DFT results

r2SCAN+rVV10 predicts that VNbK₂Cl₆ in P-3m1 has a formation energy per atom of -1.84 eV/atom.

HSE gives ScCuSe₂ in P3m1 a calculated electronic band gap of 1.56 eV.

GGA-PBE gives WMoTe4 in Pmma (compare: mixture) a DFT-PBE atomic volume of 28.09 Å3/atom and a PBE formation energy of -0.169 eV/atom.

HSE gives HfGeF₈ in P4₂/m a calculated electronic band gap of 8.68 eV.

derived from r2SCAN and from AFQMC on cohesion (with the RPA's size correction) gives BeLiBO₃ in Cc an AFQMC cohesive energy density of 0.845 eV/Å³.

r²SCAN gives Na3Li in Pm-3n a density of 0.94 g cm⁻³, an energy relative to the most stable decomposition products of 47 meV per atom, a cohesive energy of 1.15 eV/atom and a N(EF) of 0.47 per eV per atom.

r²SCAN gives Al₃Ti₅Lu in P-6m2 (remark: the magnetic order is undecided) a site magnetic moment (max.) of 0.97 Bohr magnetons, a saturation magnetisation μ_0M_s of 0.20 T and a modulus of the electron spin polarization P(EF) of 7 %.

r²SCAN gives CrF₄ (chromium tetrafluoride) in P4₁2₁2 a site magnetic moment (max.) of 1.54 Bohr magnetons, a saturation magnetisation μ_0M_s of 0.39 T and an energy of the lowest non-ferromagnetic order relative to the ferromagnetic state of 1.5 meV per magnetic atom.

r2SCAN+rVV10 gives Ag₂NaSeI in Fmm2 a volume of 25.4 Å3/atom.

r2SCAN+rVV10 gives Ti₂AlCsO₆ in C2/m a magnetic moment of 0.00 μ_B/atom.

GGA-PBE predicts that SrNa in Cmcm has a magnetic moment of 0.00 μ_B/atom.

GGA-PBE gives W₄CeB₄ in P4₂/n a magnetic moment of 0.00 μ_B/atom.

a test of r2SCAN's magnetic order (no splitting calculated) predicts that Cu3(PO4)2 in P-1 has an average altermagnetic spin splitting (HSE06) of 0.000 eV.

r2SCAN+U predicts that UAgF₆ in P4₂/m has a site magnetic moment (max.) of 0.89 Bohr magnetons, a saturation magnetisation μ_0M_s of 0.00 T and an energy of the lowest non-ferromagnetic order relative to the ferromagnetic state of -2 meV per magnetic atom.

HSE gives AuCuI₄ in C2/c a formation energy per atom of -0.17 eV/atom.

HSE predicts that MnCa₂TeO₆ in P2₁/c has a site magnetic moment (max.) of 4.23 Bohr magnetons and a saturation magnetisation μ_0M_s of 0.00 T.